LDA+U gives MnO2 (Fd-3m) (spins alternating (001) planes) (remark: doubtful: it includes the strain energy of another functional's geometry) an energy difference ΔE with respect to the ferromagnetically initialised state of 47.28 meV per Mn atom.